Calculations on the (101) facet of Ba$_2$CaCu$_2$ZnO$_6$ in P4/mmm, #123 (t$_{film}$ = 11.0 Å) with r2SCAN yield a mean distance to the nearest neighbour of 2.026 Å, a distance between the film's outermost nuclei of 10.05 Å and a shortest distance between two atoms of 1.719 Å.
With PBEsol+U, we obtain for Mg2CoWO6 in R3 a largest spin moment on one atom of 2.654 μB.
Calculations on Ta substituting for W (next to 6 Te) in W2STe3 in P-3m1 (1 in 12) with SCAN (remark: doubtful: the moment doesn't fit the electron count, so bands are partly filled on this k-mesh) yield a calculated gap between filled and empty levels of 0.000 eV.
With HISS, we obtain for the (100) facet of Tl$_2$MnSnTe$_4$ in I-42m, #121 (t$_{film}$ = 4.2 Å) (remark: not the ground state) a magnetic moment of 0.6 μB per atom.
Calculations on the (0001) facet of Fe$_2$Co$_2$Al in R-3m, #166 (t$_{film}$ = 12.3 Å) with MACE-MPA-0 (machine-learned potential) yield a surface energy of 2.6 J/m².
Calculations on the (100) surface of Cd2Zn3S4Se in Imm2 (5.9 Å film) with r²SCAN+rVV10 (remark: doubtful: it includes the strain energy of another functional's geometry) yield a surface energy of 0.6 J/m².
With PET-OMat-S (machine-learned potential), we obtain for Ta substituting for La in rhombohedral LaAlO3 in R-3c (1 in 8) a substitution energy of 6.4 eV.
Calculations on the neutral point defect V$_{Ge}$ (next to 6 Nb and 3 Pd) in NbPdGe in P-62m, #189 (pure-element reservoirs, 27-atom supercell) with PBEsol yield a formation energy of 3.1 eV.
With OFR2, we obtain for the point defect Ge$_{Au}$ in face-centered cubic Au (substitution level 1/27) (remark: doubtful) a density of states within about 0.4 eV of the Fermi level of 0.278 states/eV per atom.
With PBEsol, we obtain for a (100) film of Ti2In5 (about 10 Å thick, with Ga for the outermost In) a calculated band gap of 0.0 eV.
Calculations on the (11-20) facet of Al$_2$BPAs$_2$ in P3m1, #156 (t$_{film}$ = 7.5 Å) with PBEsol yield an electron affinity of 4.5 eV.
Calculations on the neutral point defect V$_{Zn}$ (next to 2 Co) in ZrCoZn$_4$ in Pmma, #51 (24 atoms per supercell) with MS-PBEl yield a density of states within about 0.4 eV of the Fermi level of 0.559 states/eV per atom.
With r²SCAN+D3(BJ)-ATM, we obtain for the (100) surface of CsVSe2 in C2/c (10.5 Å film) a density of states within about 0.2 eV of the Fermi level of 0.469 states/eV per atom, a spin polarisation near the Fermi level of 99.96 % and a largest spin moment on one atom of 2.038 μB.
With PBEsol, we obtain for the neutral point defect Ti$_{Nb}$ (6-fold site) in ZnTiNb$_2$O$_8$ in P2, #3 (pure-element reservoirs, 24-atom supercell) a formation energy of 1.2 eV.
With r2SCAN, we obtain for the (11-20) facet of Sc$_2$SbS in R3m, #160 (t$_{film}$ = 3.7 Å) a work function of 4.0 eV.
With r²SCAN-L, we obtain for Fr$_2$AlSb$_2$ in C2/c, #15 a density of states within about 0.4 eV of the Fermi level of 0.819 states/eV per atom.
Calculations on the (101) facet of Sc$_5$Pt$_4$Zn in P4/mmm, #123 (t$_{film}$ = 13.0 Å) with HSE06 yield a calculated band gap of 0.0 eV.
With PBEsol, we obtain for NaMg$_2$AlSeS$_3$ in Cm, #8 (remark: doubtful) a hole mass (harmonic mean over directions) of 1.588 m_e.
With r²SCAN+D4, we obtain for the point defect Ag$_{Cu}$ in Na$_3$Cu$_2$SbO$_6$ in C2/m, #12 (substitution level 1/6) (remark: not the ground state) a net spin moment of the cell of 4 μB and a largest spin moment on one atom of 0.664 μB.
With HISS, we obtain for the point defect Ti$_{Zr}$ in ZrTa$_3$Nb$_4$ in P4/mmm, #123 (substitution level 1/4) a density of states within about 0.4 eV of the Fermi level of 1.171 states/eV per atom.
With r2SCAN, we obtain for AuAgBiSe3 in P21/m a density of states within about 0.4 eV of the Fermi level of 0.376 states/eV per atom.
Calculations on the (11-20) surface of Ba2PtGa in R3m (6.7 Å film) with HISS yield a work function of 2.5 eV.
With MS-B86bl, we obtain for the point defect S$_{O}$ in CaNi$_3$O$_4$ in Pm-3n, #223 (substitution level 1/16) (remark: doubtful: it includes the strain energy of another functional's geometry) a substitution energy of 2.7 eV.
Calculations on Bi$_2$I$_5$Br in P1, #1 with rVV10 yield an electron effective mass of 0.49 electron masses.